First-principles data

At the PBE level, LiV2O4 (space group P2/m, no. 10) shows a min. NN distance for V of 1.959 angstrom.